{"compound": "Ti(cyclo[CCHCHCHCH])(CH3)2Cp adsorbed on Si-terminated C49-TiSi2(021) (axes a < c < b)", "method": "rev-vdW-DF2", "net adsorbate charge (Bader partitioning of the electron density) [e]": -0.76, "adsorption-induced work function shift Δφ for a surface area of 1.9 nm² per adsorbate [eV]": -0.40, "largest harmonic frequency of the adsorbed species [1/cm]": 3157}